Cd3GeSSe2Te, nanosheet / DFT-HSE06 / calculated energy gap 0.00 eV
MgCd2Hg3Te6 in P3m1 / DFT-PBE (remark: doubtful: the gap is so narrow that the bands may be crossed or inverted) / calculated energy gap 0.02 eV